BEEF-vdW run on SrCuZnGe2 [I-4m2] finished: ΔE_f = -0.36 eV atom⁻¹
HSE06+D3 run on C6H14S5 [C2, monoclinic], under 3 GPa finished: atomic volume = 9.8 Å³/atom